Simulation summary

Crystal & Space group & Theory & Result \\
\hline
BaEu6H2Si3B6O26 & No. 183 & r2SCAN & quadrupole coupling size (H) 0.276 MHz; highest NQR line (H) 0.207 MHz; field gradient Vzz (Si) 1.97 ×10²¹ V/m²; field gradient's asymmetry (Si) 0.92; field gradient Vzz (B) 0.73 ×10²¹ V/m²; field gradient's asymmetry (B) 1 \\
CeScO2Se & No. 99 & r2SCAN & quadrupole coupling size (O) 0.804 MHz; highest NQR line (O) 0.237 MHz; field gradient Vzz (Se) 3.97 ×10²¹ V/m²; field gradient's asymmetry (Se) 0.22 \\
IrBiAs & No. 14 & r2SCAN & quadrupole coupling size (As) 75.5 MHz; highest NQR line (As) 39.1 MHz \\
K5O2Br & No. 63 & r2SCAN+rVV10 & quadrupole coupling size (Br) 2.16 MHz; highest NQR line (Br) 1.12 MHz \\
Sr2YbAsCl3 & No. 123 & r2SCAN+rVV10 & quadrupole coupling size (As) 23.6 MHz; highest NQR line (As) 11.8 MHz \\
ZrNiSn & No. 186 & r2SCAN & quadrupole coupling size (Ni) 3.15 MHz; highest NQR line (Ni) 1.57 MHz; field gradient Vzz (Sn) 7.78 ×10²¹ V/m²; field gradient's asymmetry (Sn) 0.00 \\
ThVO4F & No. 12 & r2SCAN & quadrupole coupling size (V) 6.40 MHz; highest NQR line (V) 1.35 MHz; field gradient Vzz (F) 3.08 ×10²¹ V/m²; field gradient's asymmetry (F) 0.57 \\
Hf3AlN & Cmcm & r2SCAN & quadrupole coupling size (N) 0.309 MHz; highest NQR line (N) 0.274 MHz \\
Cs2Co3S4 & No. 72 & r2SCAN & quadrupole coupling size (S) 4.94 MHz; highest NQR line (S) 2.52 MHz \\
RbBaNpS4 & No. 107 & r2SCAN+rVV10 & quadrupole coupling size (Ba) 25.6 MHz; highest NQR line (Ba) 12.8 MHz \\
LaCuAu2 & No. 15 & r2SCAN & quadrupole coupling size (Cu) 39.3 MHz; highest NQR line (Cu) 19.8 MHz \\
BaNi2Ge2 & Pnma & r2SCAN & quadrupole coupling size (Ni) 9.90 MHz; highest NQR line (Ni) 5.54 MHz; field gradient Vzz (Ge) 10.5 ×10²¹ V/m²; field gradient's asymmetry (Ge) 0.61; quadrupole coupling size (Ge) 49.8 MHz; highest NQR line (Ge) 8.04 MHz \\
NiScInTe3 & Cmcm & r2SCAN+rVV10 & quadrupole coupling size (Sc) 5.39 MHz; highest NQR line (Sc) 1.16 MHz; field gradient Vzz (In) -2.54 ×10²¹ V/m²; field gradient's asymmetry (In) 0.34; quadrupole coupling size (In) 47.5 MHz; highest NQR line (In) 7.84 MHz \\
C10H12Co2N2O10 & P21/c & r2SCAN+rVV10 & quadrupole coupling size (Co) 112 MHz; highest NQR line (Co) 22.9 MHz \\
MnCo2GaN & P4/mmm & r2SCAN & quadrupole coupling size (Co) 51.5 MHz; highest NQR line (Co) 10.7 MHz; field gradient Vzz (Ga) 1.10 ×10²¹ V/m²; field gradient's asymmetry (Ga) 0.00; quadrupole coupling size (Ga) 4.55 MHz; highest NQR line (Ga) 2.27 MHz \\
Rb2Mg2O3 & No. 14 & r2SCAN & quadrupole coupling size (Mg) 6.97 MHz; highest NQR line (Mg) 2.01 MHz \\
Hf2NiPdCu2Al2 & No. 115 & r2SCAN & quadrupole coupling size (Ni) 0.469 MHz; highest NQR line (Ni) 0.235 MHz; field gradient Vzz (Al) 0.12 ×10²¹ V/m²; field gradient's asymmetry (Al) 0.17; quadrupole coupling size (Al) 0.421 MHz; highest NQR line (Al) 0.126 MHz \\
Ni7GaBi2As2 & No. 139 & r2SCAN & quadrupole coupling size (Bi) 187 MHz; highest NQR line (Bi) 31.1 MHz; field gradient Vzz (As) -8.06 ×10²¹ V/m²; field gradient's asymmetry (As) 0.00; quadrupole coupling size (As) 60.6 MHz; highest NQR line (As) 30.3 MHz \\
LaNiZn2 & No. 63 & r2SCAN & quadrupole coupling size (Ni) 37.3 MHz; highest NQR line (Ni) 18.6 MHz; field gradient Vzz (Zn) 2.95 ×10²¹ V/m²; field gradient's asymmetry (Zn) 0.30; quadrupole coupling size (Zn) 8.69 MHz; highest NQR line (Zn) 2.56 MHz \\
VMoO2 & Pc & r2SCAN+U & quadrupole coupling size (Mo) 8.13 MHz; highest NQR line (Mo) 2.43 MHz \\
Sr2Cu6As3 & P-62m & r2SCAN & quadrupole coupling size (As) 41.8 MHz; highest NQR line (As) 21.0 MHz \\
RbCaBrCl2 & No. 99 & r2SCAN+rVV10 & quadrupole coupling size (Ca) 1.38 MHz; highest NQR line (Ca) 0.296 MHz; field gradient Vzz (Br) 5.99 ×10²¹ V/m²; field gradient's asymmetry (Br) 0.00; quadrupole coupling size (Br) 44.7 MHz; highest NQR line (Br) 22.3 MHz \\
Ba2LaAl2As4 & No. 12 & r2SCAN+rVV10 & quadrupole coupling size (La) 61.8 MHz; highest NQR line (La) 13.2 MHz; field gradient Vzz (Al) -1.61 ×10²¹ V/m²; field gradient's asymmetry (Al) 0.13; quadrupole coupling size (Al) 5.71 MHz; highest NQR line (Al) 1.71 MHz \\
C16H12ClFO2S & No. 2 & r2SCAN+rVV10 & quadrupole coupling size (Cl) 68.5 MHz; highest NQR line (Cl) 34.3 MHz; field gradient Vzz (F) 27.1 ×10²¹ V/m²; field gradient's asymmetry (F) 0.18 \\